V_O defect in the vicinity of the interface between a-Al2O3 and the (11-20) surface of ZnO, 3.9 Å into the ZnO from interface 2, site bonded to 4 Zn | DFT-HSE06 (remark: one site in one model; this method missed its lab check) | thermodynamic charge-state transition energy (+2/0) from the valence band top of ZnO: 1.68 eV | depth of the (+2/0) level below the ZnO conduction band minimum: 0.84 eV | defect level (+2/0) above E_V of a-Al2O3: 2.26 eV | separation between the amorphous Al2O3 conduction-band edge and the +2/0 trap level, E_C − E_t: 3.18 eV